First-principles data

compound	case	method	remark	thermochemical threshold E$_{th}$(0 K) [eV]
appearance of C⁺ from gaseous C$_2$H under electron impact (co-products: CH + 2 e⁻)	parent molecule: ethynyl radical	PBE0-D3(BJ)//ωB97X-D3(BJ)	not checked against measurements	19.24
the gas-phase dissociative electron attachment e⁻ + MoO2MeCl → MoO2Cl⁻ + CH3	-	CCSD(T)//ωB97X-D3(BJ)	not checked against measurements; some of this molecule's thresholds have a large triples correction; a ground state's spin is unsure	0.57